{"compound": "BiAs7Se12", "space_group": "Pm", "method": "HSE06+D3(BJ)", "calculated band gap [eV]": 1.15}
{"compound": "Ti4CrMoNi2", "space_group": "P4/mmm", "method": "r2SCAN meta-GGA", "bulk modulus B [GPa]": 172}